PBE0-D3(BJ) predicts that gaseous ZnH(OiPr) has a d_Zn-H (central atom-ligand bond) of 1.497 angstrom, a d_Zn-O (central atom-ligand bond) of 1.765 angstrom, an intrinsic atomic orbital (IAO) charge of the central Zn atom of 1.20 e and a central-atom Zn charge from Bader charge analysis of 0.94 e.